First-principles data

ZnO (wurtzite) (stress-free, lowest unconstrained path found for polarization reversal in 48 formula units) was studied in HSE06 on r²SCAN+rVV10 geometries (remark: not checked against measurements), where its polarisation switching barrier equals 55.7 meV per formula unit. Within RPBE//rev-vdW-DF2, CH3N(CH)CH2(ads) → CH3NCH2(ads) + CH(ads) on RuAl(100) with Al termination (remark: not checked against measurements) is found to have a reaction energy E_rxn, non-interacting separate adsorbates of 0.16 eV. Lu- and Ta-codoped o-Hf0.5Zr0.5O2 (Pca2₁), Lu at 12.5% and Ta at 12.5% of the cation sublattice (fully relaxed, one Hf12Zr12Lu4Ta4O64 SQS, uniform switching through the tetragonal P4_2/nmc structure) was studied in r²SCAN+rVV10, where its mean anion displacement relative to the cations equals 0.572 Å and its average dynamical charge per anion along the switching path equals -1.96 e. The Si recoil in Si (silicon) [Fd-3m, No. 227] (144-atom simulation box at 0 K, one trajectory at recoil energy 24.8 eV, 4 bonded Si neighbours, knock-on along [0.29 0 -1] at 44° to the direction towards one of them, Si atom 4.3 Å forward along the recoil axis and 1.4 Å off it) was studied in r²SCAN molecular dynamics, where its distance between the recoiling atom and its original site 36.24 fs into the recoil equals 3.42 Å, its distance between the recoiling atom and its original site 55.14 fs into the recoil equals 3.66 Å and its distance between the recoiling atom and its original site 82.2 fs into the recoil equals 3.41 Å.